DFT results

Y<sub>5</sub>Mo<sub>2</sub>O<sub>12</sub> (11-2) surface in C2/m by RPBE => adsorption energy of whole H2O in RPBE -0.77 eV
Hf4ZrN5 in I4/m, (001) surface by RPBE => adsorption energy of whole H2O in RPBE -0.40 eV
Co<sub>6</sub>Si<sub>2</sub>B (11-21) surface in P-62m by RPBE => adsorption energy of whole H2O in RPBE -0.36 eV
Y<sub>3</sub>AsTe<sub>3</sub> (001) surface in P2<sub>1</sub>/m by RPBE => adsorption energy of whole H2O in RPBE -0.61 eV
CeSn<sub>3</sub> (111) surface in Pm-3m by RPBE => adsorption energy of whole H2O in RPBE -0.47 eV
HfGeSe in P4/nmm, (001) surface by RPBE => adsorption energy of whole H2O in RPBE -0.12 eV
Fe<sub>4</sub>Co<sub>5</sub> (110) surface in I4/mmm by RPBE => adsorption energy of whole H2O in RPBE -0.19 eV
tennantite (Cu<sub>12</sub>As<sub>4</sub>S<sub>13</sub>), (110) facet by RPBE => adsorption energy of whole H2O in RPBE -0.21 eV
HfTaC<sub>2</sub> (10-14) surface in R-3m by RPBE => adsorption energy of whole H2O in RPBE -0.42 eV
hexagonal tantalum diboride (10-11) surface by RPBE => adsorption energy of whole H2O in RPBE -0.42 eV
Sc<sub>3</sub>TiN<sub>4</sub> (201) surface in Cmmm by RPBE => adsorption energy of whole H2O in RPBE -0.35 eV
Pd<sub>2</sub>B (110) surface in Pnnm by RPBE => adsorption energy of whole H2O in RPBE -0.26 eV